Computed values

| crystal | symmetry | system | method | ideal shear strength [GPa] | shear strain at the peak stress [%] |
|---|---|---|---|---|---|
| TaBeB | P-6m2 | plane: (0 0 1), along: 1 -1 0 | r2SCAN | 48.1 | 24 |
| LaPrAl2O6 | R32 | plane: (0 1 2), along: 1 0 0 | r2SCAN | 35.7 | 32 |